AM05 predicts that rhombohedral GaVSe2 (R-3m) (remark: doubtful: it includes the strain energy of another functional's geometry) has an enthalpy of formation of -0.45 eV/atom.
HSE06 predicts that tetragonal Sn2AuPt9 (P4/mmm) has an average volume per atom of 16.0 Å³ per atom.